Simulation summary

Formula, Symmetry, System, Functional, Remark, Result
monoclinic ordered GaSi₀.₂₅Ge₀.₇₅P, Cm, -, r²SCAN, -, mean atomic volume 20.9 Å^3/atom
rhombohedral Cd₂YBiO₆, R3, -, r²SCAN+rVV10, -, ΔE_f -1.89 eV per atom
MgAg2SnS4, P-42m, -, r²SCAN, without LO-TO splitting, top zone-centre optical mode 343 cm⁻¹
CdHg4STe4, Imm2, -, SOGGA11, -, mean atomic volume 36.5 Å^3/atom
Mg2NiN2, C2/m, +3% biaxial strain in the (001) plane, HSE06, -, mean atomic volume 12.7 Å^3/atom
trigonal SrYAu₂Zn₂, P3̄m1, -, r²SCAN, -, unit-cell parameter a 4.539 Å; c-axis lattice parameter 7.701 Å; crystallographic density D_x 8.475 g/cc; nearest-neighbor distance averaged over all atoms 2.831 Å
orthorhombic SrMgC₄, Cmmm, -, HSE06, -, calculated bandgap 3.28 eV
Li2TlBiO4, I-42m, -, AFQMC, -, cohesive energy per atom 3.775 eV per atom